DFT results

Calculations on gaseous B(OiPr) (name: isopropoxoboron) with ωB97M-V//ωB97X-D3(BJ) yield a B 2s share of the orbital emptied by vertical ionization of 66 %, a B 2p share of the orbital emptied by vertical ionization of 24 % and a root-mean-square radius of the orbital emptied by vertical ionization of 1.3 Å.